{"formula": "rhombohedral Sc8ZrN6(2-1-13)", "sg": "R-3, No. 148", "xc": "DFT-r2SCAN", "surface energy per unit area [J m-2]": 1.68}
{"formula": "trigonal Rb2AgRhBr6", "sg": "P-3m1, No. 164", "xc": "r2SCAN+rVV10 with independent particles and HSE06's gap, where absorption reaches 1 per μm", "remark": "by direct transitions alone, 0.19 eV above the indirect gap", "absorption onset (α = 1 μm⁻¹) [eV]": 2.38}
{"formula": "NiZn4", "sg": "I4/m", "xc": "DFT-r2SCAN", "line resistivity at 8 nm linewidth and 300 K (square cross-section, r2SCAN with any spin-orbit coupling correction) [uOhm cm]": 20.6, "Drude relaxation time at 300 K (r2SCAN, with any spin-orbit correction) [fs]": 15.3, "ρ_ph(77 K) from Ziman's formula (r2SCAN, with any SOC correction) [uOhm cm]": 1.32, "bare plasma frequency from the r2SCAN functional, after any correction for spin-orbit effects [eV]": 6.40, "temperature coefficient of the phonon-limited resistivity at 300 K (r2SCAN, with any spin-orbit correction) [% per K]": 0.356, "resistivity along the most resistive direction divided by that along the least resistive (r²SCAN, any spin-orbit correction included)": 1.06}
{"formula": "tetragonal Th2Tl(211)", "sg": "I4/mcm, No. 140", "xc": "DFT-r2SCAN", "work function [eV]": 3.55}